1. F-Si(111) surface with each top Si atom singly terminated, etch step (*Si)2SiF2 + HCl(g) → (*Si)SiClF2 + *SiH (HCl breaking the Si-Si back bond; once the site has reacted with 1 F2), cell area 1.15 nm²: transition-state theory on r2SCAN+rVV10 (remark: this method missed its lab check on barriers; an adsorbed atom starts beneath the surface) log10 of the elementary-step rate per free surface site in s⁻¹ from the gas at p = 1 Torr and T = 25 °C -18.7, log10 of the elementary-step rate per free surface site in s⁻¹ from the gas at p = 1 Torr and T = 250 °C -9.7, log10 of the elementary-step rate per free surface site in s⁻¹ from the gas at p = 1 Torr and T = 600 °C -4.7, log10 of the rate constant in s⁻¹ for passage from the adsorbed state through the TS at 25 °C -12.4, log10 of the rate constant in s⁻¹ for passage from the adsorbed state through the TS at 250 °C -2.5